r2SCAN+rVV10 with HSE06 band edges gives F on S's site in galena (PbS) (space group Fm-3m) (remark: a further charge may be stable; this method missed its lab check) a highest thermodynamically stable charge state of 1 e and a lowest stable charge state q of 0.00 e.
HSE gives substitutional vanadium on the carbon site in 4H-CSi (space group P6_3mc) (site 2a, first coordination shell 4 × Si, average site–Si distance 1.89 Å) (remark: this method missed its lab check) a highest thermodynamically stable charge state of 3 e.
r2SCAN+rVV10 with HSE06 band edges predicts that interstitial Li in wurtzite CdS (space group P63mc) (remark: a lower state may be missing) has a highest thermodynamically stable charge state of 1 e and a lowest stable charge state q of 0.00 e.
r2SCAN+rVV10 with HSE06 band edges gives the Nb_Al defect in tetragonal AlGaSb2 (space group P-4m2) (chemically ordered alloy) (remark: a charge may not be stable) a highest thermodynamically stable charge state of 1 e and a lowest stable charge state q of 0.00 e.
DD-RSH-CAM gives Br on Se's site in orthorhombic Sb2Se3 (space group Pnma) (on the 4c site with 3 Sb neighbours at a mean 2.76 Å) (remark: a lower state may be missing; this method missed its lab check) a highest thermodynamically stable charge state of 1 e and a lowest stable charge state q of -1 e.
r2SCAN with HSE06 band edges gives the Hf_La defect in cubic La2O3 (site 8a, first coordination shell 6 × O, average site–O distance 2.45 Å) (remark: a lower state may be missing; a further charge may be stable; this method missed its lab check) a highest thermodynamically stable charge state of 1 e.
r2SCAN+rVV10 with HSE06 band edges gives Mo on Bi's site in rhombohedral Bi2Se3 (space group R-3m) (remark: a charge may not be stable; this method missed its lab check) a highest thermodynamically stable charge state of 3 e.
r2SCAN with HSE06 band edges gives Be on In's site in InAl3As4 (space group P-43m) (an ordered alloy) (remark: this method missed its lab check) a highest thermodynamically stable charge state of 0.00 e and a lowest stable charge state q of -1 e.
HSE gives Ba on Zn's site in MgZn3Se4 (space group P-43m) (an ordered alloy) (remark: a charge may not be stable; a further charge may be stable) a highest thermodynamically stable charge state of 1 e and a lowest stable charge state q of 0.00 e.
DD-RSH-CAM gives the Pt_Mg defect in orthorhombic MgO2Zn (space group Pmc2_1) (chemically ordered alloy) a highest thermodynamically stable charge state of 3 e and a lowest stable charge state q of -2 e.
HSE gives P on Ge's site in Ge4Se3S (space group P-1) (an ordered alloy, on the 2i site with 1 S + 2 Se neighbours at a mean 2.53 Å) (remark: this method missed its lab check) a highest thermodynamically stable charge state of 1 e and a lowest stable charge state q of -1 e.
r2SCAN with HSE06 band edges gives the K_Ge defect in zinc-blende GeSi (space group F-43m) (remark: a charge may not be stable; a further charge may be stable) a highest thermodynamically stable charge state of 1 e.
HSE gives the Ru_Ga defect in cubic AlAs8Ga7 (space group F-43m) (atomically ordered alloy, substitution at the 4a Wyckoff site, 4 neighbouring As atoms, average site–As distance 2.46 Å) a highest thermodynamically stable charge state of 1 e and a lowest stable charge state q of -1 e.
r2SCAN with HSE06 band edges predicts that the Mn_Ge defect in argutite (GeO2) (remark: a further charge may be stable; this method missed its lab check) has a highest thermodynamically stable charge state of 0.00 e and a lowest stable charge state q of -1 e.
DD-RSH-CAM gives Nb on La's site in rhombohedral LaAlO3 (space group R-3c) a highest thermodynamically stable charge state of 2 e and a lowest stable charge state q of -1 e.
HSE predicts that the Sc_Ti defect in anatase O2Ti (space group I4_1/amd) (remark: a further charge may be stable; not checked against measurements) has a highest thermodynamically stable charge state of 1 e.
DD-RSH-CAM gives the Rh_Al defect in cubic Al3InP4 (space group P-43m) (chemically ordered alloy) (remark: a charge may not be stable) a highest thermodynamically stable charge state of 2 e.
r2SCAN+rVV10 with HSE06 band edges predicts that the Au_Pb defect in clausthalite (PbSe) (remark: this method missed its lab check) has a highest thermodynamically stable charge state of 0.00 e and a lowest stable charge state q of -1 e.
HSE predicts that the C_N defect in monoclinic Al7BN8 (space group Cm) (ordered alloy, Wyckoff position 2a, neighbors: 1 B + 3 Al, mean distance 1.83 Å) (remark: a further charge may be stable; not checked against measurements) has a highest thermodynamically stable charge state of 5 e.
HSE gives the H_i defect in rhombohedral Bi3SbTe6 (space group R-3m) (chemically ordered alloy) (remark: a lower state may be missing; this method missed its lab check) a highest thermodynamically stable charge state of 1 e and a lowest stable charge state q of -1 e.
HSE predicts that Nb adatom on free-standing monolayer 2H-WSe2 (remark: a charge is only barely stable) has a q_max (stable charge states) of 1 e and a minimum stable defect charge q_min of -1 e.
r2SCAN with HSE06 band edges predicts that the W_Al defect in cubic AlGa3P4 (space group P-43m) (chemically ordered alloy) has a highest thermodynamically stable charge state of 1 e and a lowest stable charge state q of -1 e.
HSE predicts that Re on Zn's site in zinc-blende ZnSe (space group F-43m) has a highest thermodynamically stable charge state of 2 e and a lowest stable charge state q of 0.00 e.
r2SCAN+rVV10 with HSE06 band edges predicts that the Ir_Zn defect in TeZn (remark: a charge may not be stable) has a highest thermodynamically stable charge state of 2 e and a lowest stable charge state q of -2 e.